ligand-exchange intermediate for ZnCl2(g) + BH3(g) → ZnHCl(g) + BH2Cl(g), singlet state, old and new bonds both present / r2SCAN-D4//ωB97X-D3(BJ) (remark: not checked against measurements) / ΔH(298 K) relative to separated reactants -71.9 kJ/mol
intermediate in the oxidative addition reaction Ir(CH2CHCH2)(CO)2 + H2 → IrH2(CH2CHCH2)(CO)2 in the gas phase, singlet state, old and new bonds both present / PW6B95-D3(BJ)//ωB97X-D3(BJ) (remark: not checked against measurements) / ΔH(298 K) relative to separated reactants 33.8 kJ/mol
product complex of the gas-phase silylation Cu(acac)2 + Si2H6 → Cu(SiH3)(acac) + SiH3OC(CH3)(CHC(CH3)(O)), doublet; acac: acetylacetonate / ωB97M-V//ωB97X-D3(BJ) (remark: not checked against measurements) / ΔH(298 K) relative to separated reactants 11.8 kJ/mol
the product complex of the gas-phase reaction H2O + Si(OCH3)(OSiH3)3 → CH3OH + Si(OH)(OSiH3)3, singlet; second reactant: a molecular model of a methoxy group; surface modeled: silica / PBE0-D3(BJ)//ωB97X-D3(BJ) (remark: not checked against measurements) / ΔH(298 K) relative to separated reactants -22.7 kJ/mol
the reactant complex of the gas-phase reaction HfCpCl3 + Si(OCH3)(OSiH3)3 → Hf(CH3O)Cl3 + Si(OSiH3)3(cyclo[CHCHCHCHCH]), singlet; second reactant: a molecular model of a methoxy group; surface modeled: silica / PBE0-D3(BJ)//ωB97X-D3(BJ) (remark: not checked against measurements) / ΔH(298 K) relative to separated reactants -26.9 kJ/mol
reactant complex of the gas-phase oxidative addition Ru(PhEt) + HCl → RuH(PhEt)Cl, triplet; PhEt: ethylbenzene / ωB97M-V//ωB97X-D3(BJ) (ωB97X-V for some structures) (remark: not checked against measurements) / ΔH(298 K) relative to separated reactants -43.3 kJ/mol
entrance-channel complex of the gas-phase RhCl3 + HI → RhHCl3I oxidative addition, total electron spin 0 / ωB97M-V//ωB97X-D3(BJ) (remark: not checked against measurements; a ground state's spin is unsure) / ΔH(298 K) relative to separated reactants -53.5 kJ/mol
reactant complex of the gas-phase ligand exchange MoH2Cp2 + Al(CH3)3 → MoH(CH3)Cp2 + AlH(CH3)2, total electron spin 0 / PW6B95-D3(BJ)//ωB97X-D3(BJ) (remark: not checked against measurements) / ΔH(298 K) relative to separated reactants -78.2 kJ/mol
post-reaction complex of the ligand exchange GeCl4 + Al(CH3)3 → GeCl3CH3 + Al(CH3)2Cl in the gas phase, total electron spin 0 / PBE0-D3(BJ)//ωB97X-D3(BJ) (remark: not checked against measurements) / ΔH(298 K) relative to separated reactants -160.4 kJ/mol
MoO2Br2···HOSiH2OSiH2OH reactant complex on the gas-phase pathway to MoO2(OSiH2OSiH2OH)Br + HBr, singlet; second reactant: a molecular model of a pair of neighbouring silanols; surface modeled: silica / ωB97M-V//ωB97X-D3(BJ) (remark: not checked against measurements) / ΔH(298 K) relative to separated reactants -73.1 kJ/mol
intermediate of the gas-phase abstraction MoO2I2 + SiH3 → MoO2I + SiH3I, doublet, with both the old and the new bonds, off the path / PBE0-D3(BJ)//ωB97X-D3(BJ) (remark: not checked against measurements) / ΔH(298 K) relative to separated reactants -97.4 kJ/mol
post-reaction complex of the ligand exchange In(CH3)3 + BCl3 → In(CH3)2Cl + BCl2CH3 in the gas phase, total electron spin 0 / ωB97M-V//ωB97X-D3(BJ) (remark: not checked against measurements) / ΔH(298 K) relative to separated reactants -150.1 kJ/mol
ligand-exchange intermediate for WCl6(g) + BH3(g) → WHCl5(g) + BH2Cl(g), singlet state, old and new bonds both present / ωB97M-V//ωB97X-D3(BJ) (remark: not checked against measurements) / ΔH(298 K) relative to separated reactants -54.7 kJ/mol
entrance-channel complex of the gas-phase MoOF4 + NH3 → Mo(NH2)(OH)F4 addition, total electron spin 0 / PBE0-D3(BJ)//ωB97X-D3(BJ) (remark: not checked against measurements) / ΔH(298 K) relative to separated reactants -53.7 kJ/mol
reactant complex of the gas-phase ligand exchange Ni(CH2CHCH2)Cp + AlI3 → NiCpI + Al(CH2CHCH2)I2, total electron spin 0 / PBE0-D3(BJ)//ωB97X-D3(BJ) (remark: not checked against measurements) / ΔH(298 K) relative to separated reactants -53.8 kJ/mol
reactant adduct in the vapor-phase ligand-exchange step WCl5 + SiH2I2 → WCl4I + SiH2ClI, doublet spin state / PBE0-D3(BJ)//ωB97X-D3(BJ) (remark: not checked against measurements; strong spin-orbit coupling is left out) / ΔH(298 K) relative to separated reactants -20.6 kJ/mol
reactant complex of the gas-phase oxidative addition Ru(CH3)Cp(CO) + SiH2Cl2 → RuH(SiHCl2)(CH3)Cp(CO), total electron spin 0 / PBE0-D3(BJ)//ωB97X-D3(BJ) (remark: not checked against measurements) / ΔH(298 K) relative to separated reactants -63.1 kJ/mol
product complex of the gas-phase reaction Mo(N(CH3)2)4 + HOSiH2OSiH2OH → Mo(OSiH2OSiH2OH)(N(CH3)2)3 + HN(CH3)2, singlet; second reactant: a molecular model of a pair of neighbouring silanols; surface modeled: silica / PW6B95-D3(BJ)//ωB97X-D3(BJ) (remark: not checked against measurements) / ΔH(298 K) relative to separated reactants -100.4 kJ/mol
reactant complex of the gas-phase oxidative addition RhCp + NH3 → RhH(NH2)Cp, in the S = 1 spin state / ωB97M-V//ωB97X-D3(BJ) (remark: not checked against measurements) / ΔH(298 K) relative to separated reactants -99.8 kJ/mol
the reactant complex of the gas-phase reaction SiCl(CH3)3 + HOSiH2OSiH2OH → Si(CH3)3(OSiH2OSiH2OH) + HCl, singlet; second reactant: a molecular model of a pair of neighbouring silanols; surface modeled: silica / PW6B95-D3(BJ)//ωB97X-D3(BJ) (remark: not checked against measurements) / ΔH(298 K) relative to separated reactants -28.0 kJ/mol
post-reaction complex of the ligand exchange MoO2F2 + AlCl3 → MoO2ClF + AlCl2F in the gas phase, total electron spin 0 / r2SCAN-D4//ωB97X-D3(BJ) (remark: not checked against measurements) / ΔH(298 K) relative to separated reactants -137.9 kJ/mol
intermediate of the gas-phase reaction Ru(C2H5)Cp(CO)2 + cyclo[CH2SiH2CH2SiH2] → Ru(CH2SiH2CH2SiH2CH2CH3)Cp(CO)2, singlet, whose only reacting bonds are the old Ru-C and the new Ru-C; second reactant: a molecular model of a carbosilane ring of two Si; surface modeled: a low-k organosilicate / ωB97M-V//ωB97X-D3(BJ) (remark: not checked against measurements) / ΔH(298 K) relative to separated reactants 167.4 kJ/mol
post-reaction complex of the ligand exchange Co(CH2CHCH2)(CO)3 + AlH3 → CoH(CO)3 + AlH2(CH2CHCH2) in the gas phase, total electron spin 0 / ωB97M-V//ωB97X-D3(BJ) (remark: not checked against measurements) / ΔH(298 K) relative to separated reactants -103.9 kJ/mol
intermediate of the gas-phase ligand exchange Pt(CH3)3Cp + AlH3 → PtH(CH3)2Cp + AlH2(CH3), singlet state, old and new bonds both present / PBE0-D3(BJ)//ωB97X-D3(BJ) (remark: not checked against measurements) / ΔH(298 K) relative to separated reactants -37.4 kJ/mol